When CaYO(BO3) [Pnma, #62] (temperature: 300) is calculated with Boltzmann equation in r2SCAN, the mean lattice thermal conductivity at 300 K by the Boltzmann equation in r2SCAN is 5.14 W/(m K), the lattice thermal conductivity in r2SCAN at 300 K in the worst direction is 3.59 W/(m K), the ratio of the lattice thermal conductivity in r2SCAN at 300 K in the best direction to that in the worst is 2.1, the mean width of the phonons, as a share of their frequency, in r2SCAN at 300 K is 1.7 % and the share of the lattice thermal conductivity that is tunnelling between modes at 300 K by the Boltzmann equation in r2SCAN is 8 %.

When BaRe2P2 [I4/mmm, #139] is calculated with r²SCAN, the share of sunlight that a flat surface absorbs is 49 %, the plasmonic quality −ε1/ε2 at 532 nm is 0.00, the reflectance at 532 nm is 44 % and the transmittance of daylight through a film 10 nm thick is 35 %.